DFT results

| Crystal | Symmetry | System | Method | Remark | E_f [eV atom⁻¹] |
|---|---|---|---|---|---|
| BaPbTi₂S₆ | P4/mmm | m/n superlattice, m = 2, n = 2 | TM | doubtful: it includes the strain energy of another functional's geometry | -1.35 |
| Hg₂Cd₂S₂TeSe | R3m | m/n superlattice, m = 1, n = 1 | MACE-MPA-0 (machine-learned potential) | - | -0.35 |
| Ba₂MoWO₈ | P2/c | m/n superlattice, m = 2, n = 2 | GGA-PBEsol | - | -2.64 |
| CoGaGe | Pnma | - | PET-OMat-S (machine-learned potential) | - | -0.19 |